Relaxed structures from a DFT study of interstitial H near the interface of Al2SiO5 on GaN(0001)

They can include metastable forms and reference structures, such as a clean host or a free molecule. Learned potentials proposed many of the starting structures, and made any amorphous part.

A periodic cell (Al30Ga75H5N75O76Si15, charge +1), relaxed in r2SCAN:
276
Lattice="11.4785 0 0 -0.4415 11.47 0 0.5053 -0.5656 23.5528" pbc="T T T"
N 3.591 0.919 0.043
N 0.465 1.669 0.045
N 7.251 8.601 0.022
N 2.7 3.969 0.066
N 8.079 5.551 0.071
N 10.284 7.84 0.051
N 1.002 10.134 0.052
N 9.38 10.869 0.064
Ga 8.464 0.727 0.491
Ga 5.401 1.498 0.467
Ga 7.575 3.735 0.54
Ga 3.641 7.515 0.5
Ga 5.872 9.834 0.528
Ga 10.684 3.009 0.636
Ga 4.512 4.512 0.567
Ga 1.416 5.291 0.615
Ga 9.88 5.999 0.597
Ga 6.703 6.826 0.61
Ga 0.584 8.316 0.631
Ga 2.826 10.547 0.584
Ga 2.234 2.205 0.657
Ga 8.943 9.077 0.709
Ga -0.339 11.387 0.689
N 5.426 1.453 2.45
N 8.476 0.687 2.478
N 7.607 3.741 2.511
N 4.513 4.488 2.545
N 3.617 7.528 2.504
N 5.882 9.879 2.499
N 2.279 2.211 2.585
N 10.693 2.978 2.587
N 1.427 5.294 2.573
N 9.83 6.032 2.562
N 6.728 6.808 2.574
N 0.559 8.308 2.567
N 8.96 9.096 2.631
N 2.766 10.616 2.622
N -0.361 11.389 2.611
Ga 3.671 1.005 3.098
Ga 4.147 9.276 3.074
Ga 6.726 0.184 3.158
Ga 0.526 1.703 3.24
Ga 8.915 2.467 3.169
Ga 5.849 3.235 3.156
Ga 2.751 4.008 3.187
Ga 11.145 4.763 3.21
Ga 8.052 5.523 3.175
Ga 4.957 6.272 3.163
Ga 1.888 7.053 3.225
Ga 10.272 7.801 3.228
Ga 7.176 8.584 3.199
Ga 0.933 10.091 3.153
Ga 9.344 10.896 3.221
N 6.724 0.175 5.125
N 3.653 0.982 5.09
N 8.929 2.458 5.129
N 5.841 3.226 5.118
N 8.054 5.522 5.137
N 4.951 6.285 5.127
N 4.121 9.308 5.076
N 0.978 10.111 5.143
Ga 2.793 10.627 5.133
N 0.546 1.686 5.191
N 2.745 3.985 5.15
N 11.149 4.754 5.159
N 1.875 7.063 5.176
N 10.282 7.827 5.179
N 7.167 8.589 5.155
N 9.378 10.885 5.172
Ga 11.579 -0.088 5.842
Ga 8.491 0.686 5.794
Ga 5.412 1.455 5.778
Ga 2.306 2.213 5.812
Ga 10.69 2.973 5.789
Ga 7.606 3.735 5.766
Ga 4.515 4.503 5.771
Ga 1.434 5.267 5.798
Ga 9.823 6.031 5.779
Ga 6.714 6.793 5.767
Ga 3.646 7.55 5.798
Ga 0.565 8.332 5.839
Ga 8.934 9.093 5.8
Ga 5.849 9.863 5.791
H 2.551 10.481 7.067
N 8.489 0.679 7.743
N 5.369 1.448 7.724
N 10.697 2.965 7.74
N 7.598 3.723 7.719
N 4.5 4.5 7.723
N 1.434 5.272 7.746
N 9.83 6.028 7.721
N 6.701 6.789 7.719
N 3.642 7.558 7.744
N 5.814 9.858 7.744
N 11.567 -0.111 7.809
N 2.304 2.192 7.78
N 0.566 8.359 7.794
N 8.93 9.086 7.754
N 2.719 10.588 8.06
Ga 8.049 5.524 8.313
Ga 6.71 0.187 8.354
Ga 0.518 1.688 8.412
Ga 8.933 2.466 8.381
Ga 5.822 3.241 8.368
Ga 2.749 4.002 8.402
Ga 11.15 4.75 8.367
Ga 4.945 6.264 8.407
Ga 1.885 7.051 8.411
Ga 10.267 7.808 8.376
Ga 7.156 8.569 8.369
Ga 9.335 10.862 8.438
Ga 3.644 0.961 8.463
Ga 4.109 9.272 8.496
Ga 0.901 10.105 8.601
N 8.068 5.539 10.236
N 6.702 0.217 10.272
N 8.942 2.481 10.339
N 5.808 3.252 10.313
N 11.163 4.745 10.316
N 1.893 7.046 10.343
N 10.303 7.801 10.314
N 7.14 8.56 10.307
N 3.632 0.909 10.418
N 0.496 1.679 10.373
N 2.736 3.994 10.368
N 4.932 6.247 10.364
N 4.077 9.278 10.428
N 9.301 10.851 10.415
N 0.951 10.152 10.572
Ga 2.276 2.201 10.915
Ga 7.592 3.787 10.86
Ga 9.823 6.026 10.865
Ga 6.712 6.768 10.897
Ga 5.851 9.875 10.927
Ga 8.429 0.707 10.976
Ga 5.403 1.457 10.963
Ga 10.69 2.998 10.993
Ga 1.427 5.287 10.98
Ga 0.569 8.291 10.999
Ga 8.904 9.009 11.019
Ga 11.464 -0.065 11.097
Ga 4.496 4.495 11.06
Ga 3.639 7.501 11.147
Ga 2.813 10.577 11.157
H 9.015 8.658 12.5
O 6.026 10.377 12.62
O 7.564 3.83 12.706
O 9.785 5.675 12.709
O 6.831 6.405 12.682
O 8.344 1.086 12.841
O 5.45 1.815 12.813
O 2.221 2.091 12.77
O 0.972 8.148 12.798
O 11.076 0.374 12.932
O 11.088 3.154 12.895
O 4.151 4.154 12.925
O 1.177 5.442 12.877
O 3.569 7.049 12.917
O 3.316 10.408 12.911
Al 7.107 2.263 13.42
Al 0.604 1.782 13.541
Al 11.126 4.828 13.508
Al 8.182 5.43 13.518
Al 3.859 2.236 13.622
Al 2.139 6.653 13.812
Al 9.492 0.183 13.906
O 8.135 10.089 14.035
Si 6.447 10.084 14.112
Si 0.55 8.814 14.217
Al 6.337 7.043 14.288
Si 2.869 10.786 14.399
Si 4.268 4.763 14.459
O 10.487 8.874 14.485
O 1.325 10.207 14.45
O 8.114 7.032 14.626
O 5.924 8.653 14.618
O 3.454 0.885 14.653
O 8.765 4.472 14.88
O 5.555 5.594 14.853
Al 8.829 8.625 14.867
O 7.109 2.408 15.088
O 4.08 3.249 15.149
O 2.941 5.51 15.117
O 1.157 7.543 15.12
O 6.469 -0.274 15.172
O 0.78 1.742 15.212
O 11.195 5.247 15.282
O 9.724 0.762 15.479
O 3.547 10.274 15.861
Si 9.761 4.758 16.043
O 8.624 9.215 16.443
Al 0.09 6.756 16.46
Al 1.058 0.832 16.59
Si 6.669 2.447 16.582
Al 5.606 -0.365 16.661
Al 3.621 2.411 16.77
O 5.302 1.532 16.851
O 10.103 3.378 16.882
O 0.749 10.584 16.888
Al 9.491 1.383 17.022
O 1.772 3.516 16.994
Al 2.775 5.053 16.981
O 9.689 6.121 16.963
O 6.613 3.903 17.223
O 2.685 0.985 17.316
O 1.456 6.182 17.443
O 11.151 8.152 17.43
Al 2.651 10.646 17.408
O 7.771 1.612 17.529
Al 11.715 3.25 17.729
O 3.887 6.628 17.698
O 6.702 6.8 17.735
O 4.011 3.901 17.759
Si 8.137 9.705 17.847
O 6.523 10.131 17.761
O 11.303 1.398 17.899
Si 0.383 9.432 17.988
O 9.358 -0.277 18.241
Al 8.424 6.748 18.232
O 2.02 9.069 18.207
O 4.206 10.819 18.228
Si 5.314 6.913 18.528
Al 2.406 7.339 18.451
Al 5.567 4.093 18.595
O 8.424 8.452 18.851
O 11.317 4.106 19.196
Al 5.439 10.075 19.222
O 11.24 10.201 19.23
Al 10.741 0.152 19.258
O 8.814 5.315 19.272
O 4.958 8.312 19.302
Al 7.537 1.724 19.378
O 9.159 2.544 19.45
O 6.202 2.821 19.637
O 5.383 5.594 19.554
Si 9.745 4.094 19.669
O 7.09 0.076 19.953
O 2.074 6.985 20.06
O 10.678 0.902 20.908
O 5.36 10.028 21.091
O 1.754 -0.37 21.31
O 7.661 1.957 21.342
O 1.42 2.564 21.288
O 10.102 3.818 21.299
O 2.334 4.723 21.281
O 9.399 7.299 21.279
O 6.362 7.494 21.341
O 8.055 9.863 21.338
O 4.614 2.599 21.412
O 2.945 9.056 21.376
Al 9.431 2.141 21.534
Si 6.244 2.93 21.498
Al 0.458 4.227 21.53
O 6.709 4.472 21.492
Al 5.68 5.868 21.49
O 0.289 6.021 21.459
Si 2.425 6.348 21.486
O 4.059 6.676 21.509
Al 4.62 8.431 21.5
O 0.245 8.647 21.46
Si 6.767 10.808 21.468
Al 0.83 0.993 21.742
Al 7.943 8.14 21.664
Al 3.054 3.204 21.768
Si 10.88 7.311 21.844
Si 1.53 9.593 21.816
H 4.041 0.336 22.574
H 8.547 4.995 22.603
H 9.878 10.227 22.597
N 7.189 -0.343 23.245
N 9.466 1.932 23.431
N 6.32 2.693 23.409
N 2.317 6.514 23.358
N 11.696 4.167 23.495
N 5.487 5.707 23.518
N 4.638 8.734 23.506

A periodic cell (Al30Ga75H5N75O76Si15, charge +1), relaxed in r2SCAN:
276
Lattice="11.4785 0 0 -0.4415 11.47 0 0.5053 -0.5656 23.5528" pbc="T T T"
N 3.582 0.929 0.023
N 7.232 8.61 0.04
N 0.988 10.14 0.035
N 0.462 1.671 0.05
N 2.693 3.972 0.077
N 8.07 5.558 0.075
N 10.277 7.85 0.057
N 9.372 10.875 0.069
Ga 8.452 0.73 0.49
Ga 5.382 1.5 0.482
Ga 7.567 3.739 0.541
Ga 3.633 7.537 0.528
Ga 10.681 3.011 0.637
Ga 4.504 4.52 0.573
Ga 1.412 5.3 0.619
Ga 9.873 6.007 0.599
Ga 6.692 6.831 0.617
Ga 0.58 8.332 0.641
Ga 5.844 9.837 0.554
Ga 2.812 10.558 0.576
Ga 2.236 2.201 0.67
Ga 8.932 9.084 0.713
Ga -0.341 11.387 0.697
N 8.463 0.692 2.477
N 5.397 1.452 2.467
N 7.595 3.745 2.513
N 3.614 7.566 2.536
N 5.842 9.882 2.529
N 2.282 2.204 2.598
N 10.684 2.986 2.588
N 4.506 4.503 2.551
N 1.423 5.302 2.577
N 9.822 6.041 2.563
N 6.72 6.813 2.581
N 0.556 8.329 2.577
N 8.942 9.102 2.635
N 2.749 10.626 2.551
N -0.361 11.389 2.617
Ga 5.832 3.234 3.15
Ga 6.709 0.19 3.158
Ga 3.641 0.947 3.153
Ga 0.522 1.707 3.232
Ga 8.906 2.472 3.163
Ga 2.744 4.005 3.181
Ga 11.14 4.772 3.204
Ga 8.044 5.528 3.171
Ga 4.944 6.292 3.163
Ga 1.881 7.067 3.224
Ga 10.269 7.816 3.218
Ga 7.153 8.595 3.196
Ga 4.075 9.345 3.158
Ga 0.979 10.117 3.192
Ga 9.34 10.903 3.209
N 6.712 0.18 5.132
N 3.629 0.971 5.116
N 8.922 2.465 5.127
N 5.834 3.232 5.118
N 2.739 4 5.148
N 8.048 5.526 5.138
N 4.946 6.297 5.136
N 0.948 10.124 5.141
N 0.535 1.7 5.186
N 11.146 4.765 5.156
N 1.874 7.073 5.184
N 10.268 7.829 5.172
N 7.151 8.595 5.16
N 4.053 9.373 5.151
N 9.35 10.894 5.16
Ga 2.706 10.674 5.669
Ga 11.551 -0.079 5.809
Ga 8.475 0.694 5.784
Ga 5.391 1.458 5.76
Ga 2.302 2.225 5.795
Ga 10.684 2.983 5.776
Ga 7.598 3.738 5.756
Ga 4.509 4.508 5.754
Ga 1.431 5.279 5.789
Ga 9.819 6.037 5.767
Ga 6.712 6.798 5.76
Ga 3.647 7.578 5.78
Ga 0.553 8.348 5.811
Ga 8.927 9.102 5.777
Ga 5.824 9.867 5.772
N 8.485 0.689 7.739
N 5.383 1.437 7.718
N 10.699 2.982 7.731
N 7.602 3.725 7.716
N 4.504 4.48 7.715
N 1.448 5.281 7.744
N 9.838 6.034 7.715
N 6.714 6.788 7.725
N 8.965 9.092 7.74
H 3.011 9.814 7.71
N 5.881 9.851 7.748
N 2.562 10.724 7.663
N 11.52 -0.076 7.781
N 2.307 2.194 7.775
N 3.67 7.548 7.755
N 0.586 8.361 7.776
Ga 8.066 5.517 8.308
Ga 6.725 0.198 8.36
Ga 3.654 0.942 8.413
Ga 0.516 1.703 8.389
Ga 8.942 2.473 8.37
Ga 5.832 3.227 8.358
Ga 2.75 3.997 8.394
Ga 11.16 4.758 8.357
Ga 4.974 6.204 8.407
Ga 1.893 7.055 8.41
Ga 10.293 7.808 8.36
Ga 7.241 8.548 8.368
Ga 9.327 10.877 8.428
Ga 0.875 10.148 8.485
Ga 4.439 9.03 8.631
N 8.082 5.54 10.235
N 6.724 0.216 10.28
N 8.958 2.487 10.332
N 5.82 3.25 10.305
N 11.178 4.75 10.308
N 1.912 7.046 10.34
N 10.319 7.803 10.296
N 7.156 8.56 10.313
N 3.647 0.89 10.371
N 0.507 1.684 10.353
N 2.749 3.993 10.363
N 4.947 6.242 10.367
N 9.313 10.85 10.408
N 4.122 9.265 10.454
N 0.98 10.161 10.48
Ga 5.412 1.454 10.947
Ga 2.291 2.192 10.885
Ga 7.605 3.786 10.855
Ga 9.839 6.03 10.86
Ga 6.731 6.762 10.905
Ga 8.456 0.719 10.975
Ga 10.707 3.002 10.982
Ga 1.438 5.285 10.977
Ga 0.587 8.309 10.958
Ga 8.935 9.009 11.017
Ga 5.905 9.895 10.974
Ga 11.487 -0.064 11.063
Ga 4.509 4.483 11.062
Ga 2.814 10.579 11.118
Ga 3.64 7.475 11.173
H 9.033 8.64 12.493
O 2.242 2.08 12.741
O 7.573 3.829 12.699
O 9.796 5.671 12.702
O 6.839 6.403 12.688
O 6.002 10.411 12.659
O 8.364 1.088 12.839
O 5.461 1.815 12.794
O 0.956 8.177 12.757
O 11.097 0.367 12.907
O 11.107 3.151 12.882
O 4.163 4.153 12.926
O 1.187 5.442 12.874
O 3.575 7.051 12.938
O 3.297 10.381 12.872
Al 7.119 2.26 13.415
Al 0.626 1.775 13.519
Al 11.135 4.823 13.504
Al 8.196 5.425 13.515
Al 3.871 2.229 13.61
Al 2.156 6.624 13.833
Al 9.515 0.179 13.898
O 8.152 10.084 14.012
Si 6.469 10.086 14.133
Si 0.553 8.81 14.191
Al 6.354 7.036 14.302
O 1.334 10.196 14.442
Si 2.878 10.767 14.373
Si 4.284 4.748 14.467
O 10.495 8.874 14.482
O 3.477 0.863 14.614
O 8.131 7.026 14.626
O 5.946 8.649 14.618
O 8.779 4.463 14.87
O 5.567 5.585 14.857
Al 8.84 8.624 14.867
O 7.103 2.409 15.082
O 4.086 3.233 15.144
O 2.954 5.495 15.122
O 1.157 7.531 15.089
O 6.508 -0.277 15.201
O 0.805 1.738 15.19
O 11.202 5.242 15.276
O 9.743 0.757 15.473
O 3.56 10.264 15.839
Si 9.769 4.75 16.04
Al 0.092 6.754 16.448
O 8.608 9.238 16.427
Al 1.063 0.834 16.577
Si 6.675 2.444 16.58
Al 5.614 -0.366 16.67
Al 3.63 2.412 16.777
O 5.307 1.529 16.851
O 10.111 3.369 16.873
O 0.754 10.586 16.872
Al 9.495 1.367 17.021
O 1.776 3.514 16.999
Al 2.78 5.052 16.994
O 9.692 6.113 16.958
O 6.617 3.901 17.22
O 2.694 0.98 17.291
O 1.458 6.187 17.432
O 11.147 8.158 17.396
Al 2.653 10.637 17.384
O 7.776 1.609 17.525
Al 11.716 3.246 17.731
O 3.886 6.618 17.696
O 6.703 6.797 17.727
O 4.019 3.9 17.757
Si 8.137 9.706 17.845
O 6.525 10.133 17.773
O 11.312 1.394 17.891
Si 0.383 9.431 17.969
O 9.362 -0.275 18.238
Al 8.424 6.741 18.23
O 2.018 9.063 18.187
O 4.201 10.812 18.218
Si 5.316 6.91 18.525
Al 2.409 7.338 18.453
Al 5.576 4.096 18.597
O 8.439 8.448 18.834
O 11.313 4.11 19.188
Al 5.43 10.071 19.226
O 11.239 10.195 19.212
Al 10.747 0.15 19.26
O 8.812 5.311 19.27
O 4.953 8.311 19.285
Al 7.537 1.726 19.384
O 9.161 2.543 19.445
O 6.202 2.823 19.637
O 5.386 5.596 19.552
Si 9.746 4.092 19.669
O 7.082 0.082 19.962
O 2.062 6.973 20.055
O 10.676 0.902 20.908
O 5.345 10.028 21.088
O 1.742 -0.368 21.295
O 7.66 1.97 21.344
O 1.414 2.569 21.294
O 10.102 3.817 21.298
O 2.324 4.729 21.296
O 9.382 7.3 21.294
O 6.351 7.499 21.344
O 8.039 9.861 21.34
O 4.608 2.611 21.41
O 0.226 8.651 21.448
O 2.926 9.048 21.362
Al 9.429 2.141 21.539
Si 6.238 2.935 21.506
Al 0.454 4.233 21.546
O 6.697 4.479 21.5
Al 5.669 5.876 21.5
O 0.276 6.025 21.465
Si 2.417 6.355 21.491
O 4.05 6.679 21.503
Al 4.606 8.436 21.518
Si 6.752 10.807 21.476
Al 0.828 0.995 21.748
Al 7.927 8.142 21.685
Al 3.047 3.208 21.78
Si 10.868 7.317 21.85
Si 1.515 9.594 21.808
H 4.039 0.363 22.555
H 8.536 5.004 22.607
H 9.875 10.231 22.602
N 7.174 -0.34 23.252
N 9.46 1.936 23.433
N 6.311 2.696 23.416
N 2.311 6.524 23.366
N 11.689 4.173 23.503
N 5.472 5.72 23.53
N 4.625 8.74 23.494

A periodic cell (Al30Ga75H5N75O76Si15, charge +1), relaxed in r2SCAN:
276
Lattice="11.4785 0 0 -0.4415 11.47 0 0.5053 -0.5656 23.5528" pbc="T T T"
N 3.594 0.922 0.026
N 7.246 8.607 0.035
N 1 10.134 0.037
N 0.474 1.661 0.059
N 2.701 3.959 0.08
N 8.082 5.55 0.072
N 10.288 7.844 0.059
N 9.388 10.871 0.075
Ga 8.465 0.723 0.493
Ga 5.391 1.492 0.49
Ga 7.576 3.732 0.542
Ga 3.643 7.531 0.523
Ga 5.857 9.833 0.549
Ga 10.692 3.002 0.641
Ga 4.512 4.509 0.567
Ga 1.421 5.289 0.617
Ga 9.884 6.001 0.6
Ga 6.707 6.827 0.608
Ga 0.59 8.33 0.647
Ga 2.823 10.552 0.577
Ga 2.249 2.188 0.681
Ga 8.943 9.079 0.713
Ga -0.324 11.377 0.712
N 8.48 0.685 2.48
N 5.403 1.441 2.477
N 7.604 3.738 2.515
N 4.515 4.487 2.545
N 3.625 7.556 2.537
N 5.859 9.88 2.522
N 2.763 10.616 2.549
N 2.299 2.187 2.611
N 10.697 2.975 2.592
N 1.431 5.286 2.575
N 9.834 6.035 2.565
N 6.738 6.809 2.572
N 0.567 8.331 2.586
N 8.955 9.098 2.635
N -0.336 11.374 2.634
Ga 4.965 6.274 3.128
Ga 4.092 9.346 3.146
Ga 6.724 0.186 3.16
Ga 3.652 0.922 3.185
Ga 0.535 1.696 3.242
Ga 8.917 2.465 3.165
Ga 5.841 3.222 3.152
Ga 2.755 3.991 3.181
Ga 11.147 4.761 3.205
Ga 8.056 5.522 3.17
Ga 1.882 7.053 3.206
Ga 10.279 7.812 3.22
Ga 7.166 8.592 3.191
Ga 1.012 10.112 3.228
Ga 9.359 10.896 3.217
N 6.729 0.181 5.13
N 8.928 2.463 5.128
N 5.84 3.225 5.12
N 2.748 3.983 5.15
N 8.057 5.523 5.138
N 4.98 6.263 5.106
N 4.087 9.348 5.13
N 3.639 0.926 5.154
N 0.545 1.69 5.195
N 11.149 4.755 5.158
N 1.878 7.051 5.168
N 10.277 7.825 5.176
N 7.166 8.594 5.153
N 1.002 10.113 5.188
N 9.375 10.889 5.169
Ga 3.682 7.535 5.639
Ga 6.728 6.801 5.748
Ga 11.583 -0.095 5.826
Ga 8.493 0.69 5.785
Ga 5.4 1.452 5.771
Ga 2.315 2.202 5.803
Ga 10.691 2.971 5.779
Ga 7.604 3.735 5.757
Ga 4.514 4.495 5.751
Ga 1.434 5.26 5.782
Ga 9.825 6.032 5.769
Ga 0.559 8.334 5.813
Ga 8.935 9.101 5.786
Ga 5.844 9.87 5.775
Ga 2.768 10.62 5.806
H 2.836 8.338 7.394
N 8.509 0.694 7.739
N 5.38 1.473 7.726
N 10.693 2.968 7.734
N 7.594 3.742 7.716
N 4.483 4.537 7.716
N 1.418 5.243 7.739
N 9.825 6.041 7.718
N 6.677 6.82 7.712
N 3.552 7.658 7.69
N 8.937 9.097 7.745
N 5.856 9.891 7.739
N 11.579 -0.105 7.797
N 2.306 2.199 7.779
N 0.586 8.343 7.785
N 2.766 10.602 7.792
Ga 6.736 0.226 8.347
Ga 8.046 5.54 8.305
Ga 3.641 0.929 8.414
Ga 0.521 1.692 8.397
Ga 8.933 2.479 8.374
Ga 5.819 3.256 8.36
Ga 2.743 3.99 8.402
Ga 11.126 4.74 8.364
Ga 4.982 6.245 8.419
Ga 10.269 7.827 8.363
Ga 7.17 8.596 8.369
Ga 9.356 10.873 8.428
Ga 1.779 6.966 8.469
Ga 4.158 9.438 8.507
Ga 0.995 10.137 8.492
N 8.063 5.561 10.23
N 6.713 0.239 10.268
N 8.942 2.5 10.334
N 5.804 3.282 10.305
N 11.162 4.757 10.313
N 4.921 6.282 10.344
N 10.307 7.816 10.3
N 7.144 8.581 10.308
N 3.638 0.914 10.385
N 0.499 1.695 10.36
N 2.736 4.008 10.368
N 1.885 7.044 10.36
N 4.085 9.309 10.415
N 9.31 10.863 10.407
N 0.982 10.171 10.501
Ga 5.403 1.478 10.941
Ga 2.283 2.203 10.894
Ga 7.593 3.804 10.854
Ga 9.825 6.044 10.86
Ga 6.717 6.794 10.896
Ga 5.866 9.903 10.933
Ga 8.442 0.724 10.972
Ga 10.692 3.007 10.989
Ga 1.421 5.282 11.004
Ga 0.568 8.329 10.973
Ga 8.916 9.026 11.014
Ga 11.484 -0.058 11.062
Ga 4.491 4.514 11.059
Ga 3.63 7.535 11.136
Ga 2.811 10.602 11.147
H 9.026 8.658 12.49
O 6.013 10.404 12.626
O 7.564 3.84 12.7
O 9.783 5.683 12.7
O 6.817 6.408 12.674
O 8.355 1.097 12.837
O 5.454 1.829 12.795
O 2.231 2.095 12.751
O 0.953 8.181 12.769
O 11.088 0.377 12.909
O 11.095 3.161 12.888
O 4.156 4.174 12.919
O 1.173 5.45 12.887
O 3.561 7.069 12.899
O 3.308 10.398 12.898
Al 7.112 2.269 13.414
Al 0.614 1.784 13.526
Al 11.116 4.833 13.512
Al 8.181 5.437 13.512
Al 3.864 2.237 13.611
Al 2.15 6.65 13.817
Al 9.505 0.186 13.895
O 8.139 10.094 14.017
Si 6.452 10.095 14.111
Si 0.547 8.824 14.2
Al 6.338 7.051 14.285
O 1.325 10.213 14.446
Si 2.871 10.784 14.39
Si 4.278 4.763 14.46
O 10.487 8.882 14.484
O 3.465 0.883 14.632
O 8.114 7.038 14.611
O 5.925 8.661 14.604
O 5.565 5.597 14.85
O 8.781 4.477 14.864
Al 8.829 8.633 14.862
O 7.106 2.416 15.082
O 4.083 3.249 15.138
O 2.954 5.518 15.113
O 1.158 7.548 15.096
O 6.482 -0.27 15.18
O 0.793 1.741 15.197
O 11.197 5.255 15.283
O 9.733 0.762 15.471
O 3.551 10.275 15.853
Si 9.763 4.761 16.043
Al 0.095 6.762 16.45
O 8.608 9.231 16.43
Al 1.06 0.833 16.58
Si 6.673 2.449 16.579
Al 5.611 -0.361 16.665
O 5.303 1.535 16.846
Al 3.623 2.417 16.768
O 10.107 3.377 16.869
O 0.755 10.586 16.882
Al 9.493 1.372 17.02
O 1.778 3.523 16.987
Al 2.782 5.061 16.986
O 9.683 6.122 16.96
O 6.618 3.905 17.221
O 2.688 0.987 17.301
O 1.46 6.193 17.433
O 11.148 8.16 17.408
Al 2.652 10.646 17.401
O 7.772 1.61 17.523
Al 0.239 3.251 17.719
O 3.889 6.625 17.698
O 6.704 6.798 17.733
O 4.018 3.904 17.753
Si 8.137 9.708 17.844
O 6.524 10.137 17.766
O 11.308 1.398 17.889
Si 0.383 9.433 17.98
O 9.362 -0.273 18.236
Al 8.425 6.744 18.236
O 2.019 9.068 18.203
O 4.205 10.82 18.225
Si 5.317 6.912 18.528
Al 2.411 7.341 18.457
Al 5.574 4.094 18.597
O 8.434 8.453 18.839
O 11.317 4.109 19.18
Al 5.436 10.076 19.226
O 11.236 10.2 19.22
Al 10.745 0.155 19.26
O 8.817 5.312 19.274
O 4.958 8.313 19.292
Al 7.541 1.726 19.381
O 9.165 2.542 19.44
O 6.205 2.821 19.637
O 5.387 5.595 19.553
Si 9.752 4.091 19.666
O 7.09 0.08 19.962
O 2.071 6.965 20.059
O 10.681 0.902 20.91
O 5.355 10.028 21.09
O 1.75 -0.373 21.298
O 7.668 1.967 21.342
O 1.419 2.562 21.299
O 10.111 3.813 21.295
O 2.334 4.721 21.302
O 9.394 7.297 21.293
O 6.362 7.494 21.342
O 8.05 9.861 21.341
O 4.615 2.602 21.414
O 0.238 8.645 21.449
O 2.937 9.045 21.362
Al 9.437 2.139 21.541
Si 6.244 2.929 21.506
Al 0.461 4.226 21.549
O 6.701 4.473 21.501
Al 5.677 5.872 21.497
O 0.286 6.018 21.468
Si 2.427 6.348 21.495
O 4.059 6.675 21.509
Al 4.615 8.434 21.515
Si 6.762 10.806 21.477
Al 7.939 8.141 21.68
Al 0.834 0.987 21.754
Al 3.053 3.197 21.783
Si 1.525 9.59 21.81
Si 10.879 7.312 21.851
H 4.051 0.36 22.557
H 8.553 4.994 22.604
H 9.898 10.229 22.609
N 7.186 -0.343 23.255
N 9.471 1.931 23.435
N 6.321 2.687 23.417
N 2.319 6.517 23.371
N 11.697 4.164 23.504
N 5.483 5.712 23.533
N 4.637 8.734 23.493
